Calculated properties

Q: What does r²SCAN+D4 give for SiNF (R-3m)?
A: The net magnetic moment is 0.00 μB per atom.

Q: What does r²SCAN+rVV10 give for rock-salt YTe (Fm-3m)?
A: The net magnetic moment is 0.00 μB per atom.

Q: What does r2SCAN meta-GGA give for KBiF6 (potassium hexafluorobismuthate) (R-3m)?
A: The net magnetic moment is 0.00 μB per atom.

Task: estimate the r²SCAN+rVV10 result for dolomite (calcium magnesium carbonate).
Answer: net magnetic moment 0.00 μB per atom

Task: estimate the r2SCAN meta-GGA result for ThOsIrSi2 (P4/nmm).
Answer: net magnetic moment 0.00 μB per atom

Task: estimate the r²SCAN+rVV10 result for PbCdBr3 (R-3).
Answer: net magnetic moment 0.00 μB per atom

Task: estimate the r²SCAN+rVV10 result for BeO (beryllium oxide) (Pbam).
Answer: net magnetic moment 0.00 μB per atom

Q: What does DFT (PBE) give for Ca2Au2Pb (P4/mbm)?
A: The net magnetic moment is 0.00 μB per atom.

Task: estimate the r2SCAN meta-GGA result for MgPtAs (F-43m).
Answer: net magnetic moment 0.00 μB per atom

Task: estimate the r2SCAN meta-GGA result for MgRhSi (Pnma).
Answer: net magnetic moment 0.00 μB per atom

Q: What does r2SCAN meta-GGA give for NiSi3As (P-3m1)?
A: The net magnetic moment is 0.00 μB per atom.

Q: What does r²SCAN+rVV10 give for PbVO3Cl (Pca2_1)?
A: The net magnetic moment is 0.00 μB per atom.

Q: What does r²SCAN+rVV10 give for CaSn2F6 (P3)?
A: The net magnetic moment is 0.00 μB per atom.

Q: What does DFT (PBE) give for PtPb (P63/mmc)?
A: The net magnetic moment is 0.00 μB per atom.

Q: What does r2SCAN meta-GGA give for Tm2S3 (thulium(III) sulfide) (R-3c) (remark: 4f moments left out)?
A: The net magnetic moment is 0.00 μB per atom.

Task: estimate the r²SCANh result for SrSnAs2 (I4/mcm).
Answer: net magnetic moment 0.00 μB per atom